With PBE+D3(BJ), we obtain for trigonal Al$_4$N$_3$P [#156] a density of electronic states g(E) within roughly 0.4 eV on either side of the Fermi level of 0.069 states/eV per atom. Calculations on a Hg-for-In substitution in rhombohedral Ag$_3$InO$_2$ [#166] (1 in 4) with LDA yield a density of electronic states g(E) within roughly 0.4 eV on either side of the Fermi level of 0.125 states/eV per atom. Calculations on a Ga-for-Ge substitution (next to 2 Ge and 6 Pt) in monoclinic Pt$_8$Ge$_3$Si$_5$ [#6] (1 in 6) with r2SCAN yield a density of electronic states g(E) within roughly 0.4 eV on either side of the Fermi level of 0.239 states/eV per atom. Calculations on an As-for-C substitution (site 5 of 5) in trigonal Sn$_6$C$_5$Ge [#156] (1 in 15) with r2SCAN yield a density of electronic states g(E) within roughly 0.4 eV on either side of the Fermi level of 0.207 states/eV per atom.